Simulation summary

## amorphous oxide of In and Zn in the atomic ratio 2:1, O atom (bonded to 3 In and 1 Zn; 3.29 Å from the defect) at an O vacancy holding one H (charge +1; as H on metal; the missing O was bonded to 4 In and 1 Zn; nearest metals Zn at 2.1 Å, In at 2.3 Å, In at 2.3 Å, In at 2.5 Å and In at 2.7 Å)
HSE06 on r²SCAN geometries results
remark: such values missed their lab check; a learned potential made the glass
electric quadrupole coupling constant C_Q of the O-17 nucleus: 5.22 MHz

## ZnO (P63mc) with Mo on 6.25% of the Zn sites (2.6×10²¹ cm⁻³), periodic array of neutral dopants, at the undoped r2SCAN lattice, site symmetry m, no spin-orbit coupling
r²SCAN results
remark: not checked against measurements; another form is close in energy, and other methods may prefer it; one dopant per cell can't show mixed charge states
free-electron density normalized to the dopant density (n/N<sub>dop</sub>): 1

## unpassivated GaP(110) surface, etch step SOCl2(g) → Cl (on 1 Ga) + SOCl (on 1 P) (SOCl2 breaking its S-Cl bond), in-plane supercell area: 1.25 nm2
r²SCAN+rVV10 results
remark: not checked against measurements
ΔE‡ relative to the adsorbed state: 0.07 eV
transition state energy with respect to the separated reactants: -0.74 eV
E<sub>a</sub>,rev: 1.05 eV
overall energy barrier (largest energy rise from any state to any later state): 0.07 eV

## Cl/Si(100)-(2×1) with Cl-Si-Si-Cl dimers, etch step (*Si)2(*SiCl)SiCl + HCl(g) → (*Si)(*SiCl)SiCl2 + *SiH (HCl breaking the Si-Si back bond; doped with As; As in place of a subsurface Si, two bonds from the site), lateral cell size: 1.18 nm²
HSE06-D3(BJ)//r²SCAN+rVV10 results
remark: r2SCAN+rVV10 missed its lab check on barriers; a lower path may exist; a state is metallic, and so sensitive to the k-mesh; for very heavy doping, and the dopant's effect is uncertain by about 0.1 eV; its electronic state is in doubt; other bonds change too
intrinsic activation barrier (referenced to the adsorbed reactants): 1.73 eV
TS energy relative to isolated reactants: 1.57 eV
energy barrier for the reverse reaction, starting from an intermediate: 1.08 eV
overall activation energy (maximum energy increase from any state to any subsequent state): 1.73 eV

## low-cristobalite SiO<sub>2</sub> (101) facet terminated by single silanols at 4.9/nm², surface O atom (bonded to H and Si, and to Co of the adsorbate; donating an H bond to O; 0.1 Å below the adsorbate-free surface's top heavy atom) beside the adsorbed product of the step O-Co(C5H5)* + H2S → O-Co(SH)* + CpH (earlier: CoCp2 binds at O-H and loses Cp as CpH), surface concentration Γ = 0.61 nm⁻²
r²SCAN on r²SCAN+rVV10 geometries results
remark: the product may have lower forms
O Bader charge (ground state): -1.46 e
O Bader charge (core-hole state, incl. hole charge): -0.90 e

## 1.6 O per nm² adsorbed on Ge(100)-(2×1) with both atoms of every dimer singly capped by H, reaction H2O(g) → O(surface) + H2(g), in-plane supercell area: 1.28 nm2
RPBE//r²SCAN+rVV10 results
remark: r2SCAN+rVV10 missed its lab check on metals; a rebuilt layer, which a real surface needn't reach
mean differential reaction energy over the range from zero to this coverage: 0.12 eV

## Pd migration in bulk Ru
RPBE results
remark: the same calculation in r2SCAN missed its lab check
activation energy for migration of the Pd–vacancy pair on Ru sites: 2.19 eV

## Ga<sub>2</sub>O<sub>3</sub> in the amorphous state, Ga atom (bonded to 5 O; to 4 O without the defect; 3.87 Å from the defect) at an O vacancy holding one H (charge +1; as H on metal; the missing O was bonded to 3 Ga; nearest metals Ga at 1.6 Å, Ga at 2.8 Å, Ga at 3.0 Å, Ga at 3.1 Å and Ga at 3.3 Å)
HSE06 on r²SCAN geometries results
remark: such values missed their lab check; a learned potential made the glass
⁷¹Ga C_Q: 22.3 MHz

## α-Al<sub>2</sub>O<sub>3</sub> [R-3c], Zr-N pair (Zr<sub>Al</sub>–N<sub>O</sub>), charge 0, C1 symmetry, local vibrational mode: the only one, mainly a stretch of Zr-N
RPBE at r²SCAN's lattice results
remark: its lab check passed, but had no case like this
harmonic vibrational wavenumber: 966 1/cm

## hydroxylated monoclinic HfO2(001), with 7.6 bridging OH per nm², then modified (added HF: 0.9 per nm²), recoil ejection of F from the surface, kick along the outward normal to the F atom, which has 1 F-Hf bond to the surface and lies 0.08 Å below the highest atom, 1.06 nm² cell at 0 K, one trajectory after a recoil of 8.409 eV
r²SCAN molecular dynamics results
remark: the fragment may still share charge with the slab where its flight was stopped
kinetic energy of the fluorine atom's motion normal to the surface at 50.67 fs into the trajectory: 3.04 eV

## the aqueous oxidation of the Si-H bond of SiH(SiH3)2-H (a cluster model of silicon) by H2O2, no further explicit waters, etchant at 1 mol/L, one-step oxidation
PBE0-D3(BJ)/SMD//B3LYP-D4 results
remark: this method missed its lab check; another saddle is lower in this method
largest free energy barrier at 25 °C measured from the reactants or any preceding minimum: 167.6 kJ/mol
log10(k<sub>Eyring</sub>/s⁻¹) per bond at 25 °C with 1 mol/L etchant: -16.6

## glassy SiO_x at x = 1.5 (Si<sub>44</sub>O<sub>66</sub> structural model), reaction Si-O + HCl → Si-Cl + H-O of one molecule with one Si-O bond, site selected for a low-lying product state, Si–O distance 1.63 Å, first shell of 4 O for the attacked Si and 2 Si for the leaving O, Si–O–Si = 153°
r²SCAN on r²SCAN+rVV10 geometries results
remark: not checked against measurements; the glass is a bond-switching model
energy of the unreacted molecule adjacent to the bond vs. the isolated molecule and guest-free glass: 0.19 eV

## single NO molecule on unsupported monolayer h-BN with a naphthalene-shaped ten-atom nanopore whose 8 edge atoms are singly H-passivated, the defect, once relaxed, is different on its two sides, one of which is termed upper
rev-vdW-DF2 on r²SCAN+rVV10 geometries results
remark: r2SCAN+rVV10 missed its lab check on the few such cases measured; partly strain, at r2SCAN+rVV10's lattice constant
permeation transition-state energy relative to the gas phase: 0.034 eV
barrier to pass through the sheet from its deepest physisorption well: 0.181 eV

## amorphous In-Ga-Zn-O (In:Ga:Zn = 1:4:1), O atom (bonded to 1 In and 2 Ga; 3.34 Å from the defect) at interstitial H (charge -1; as H on metal; nearest metals Ga at 1.5 Å, Ga at 2.6 Å, Ga at 2.6 Å, In at 2.9 Å and Zn at 3.2 Å)
r²SCAN results
remark: such values missed their lab check; a learned potential made the glass; usually not the lowest form at this charge; includes a lasting rearrangement of the glass
electric quadrupole coupling constant C_Q of the O-17 nucleus: 3.49 MHz
asymmetry parameter of the nuclear quadrupole interaction: 0.58

## gaseous HfBr2, name: hafnium dibromide
binary-encounter-Bethe (BEB) theory on G0W0 levels//ωB97X-D3(BJ) results
remark: not checked against measurements; spin-contaminated
peak value of the total electron ionisation cross-section Q<sub>ion</sub>: 14.0 Å²
electron energy at the peak of the ionisation cross section: 58 eV

## C [Fd-3m], Al on C's site next to B on C's site, charge +1, spin 1/2, about Cs symmetry, nucleus: C with 4 C at 1.53 to 1.54 Å, 2.37 Å from the atom with the most spin, mean of 2 alike
r²SCAN on HSE06 geometries results
remark: probably depends on the cell's size; in a test radical the isotropic part was over 25% off the all-electron value
isotropic ¹³C hyperfine coupling constant: 10.4 MHz
axial component b of the carbon-13 hyperfine tensor (A∥ = a + 2b): 4.37 MHz